Calculated properties

unsupported (0001) nanosheet of 2 cation layers taken from the wurtzite polymorph of AlN (P6_3mc), (2×2) surface cell of 33 Å², F⁻ added to the positive face and H⁺ to the negative face, 3 of each
functional: LDA on r2SCAN+rVV10 geometries
remark: not checked against measurements
surface energy (mean of both faces, relative to the crystal and free HF at 0 K): -0.14 J/m²
energy relative to the bulk wurtzite (P63mc) phase and free HF at 0 K: -71.2 meV per cation